formula & space group & case & theory & remark & isotropic ⁶⁹Ga hyperfine coupling a [MHz] & axial ⁶⁹Ga hyperfine coupling b (A∥ = a + 2b) [MHz] \\
\hline
wurtzite GaN & P63mc, #186 & Mn_Ga–Sc_Ga center, charge 0, spin 2, about Cs symmetry, nucleus: Ga with 4 N at 1.94 to 1.95 Å, 3.13 Å from the atom with the most spin, mean of 2 alike & PBEsol on HSE06 geometries & the isotropic part lacks core polarization & 18.2 & 0.99 \\
beta-Ga2O3 & - & Zn_Ga–Zn_Ga center, charge -1, spin 1/2, on the Ga site with 4 O at a mean 1.84 Å and the Ga site with 4 O at a mean 1.84 Å, about Cs symmetry, nucleus: Ga with 4 O at 1.83 to 1.86 Å, 3.28 Å from the atom with the most spin, mean of 2 alike & r²SCAN on HSE06 geometries & the isotropic part lacks core polarization; in a test radical the isotropic part was over 25% off the all-electron value & -16.5 & 0.57 \\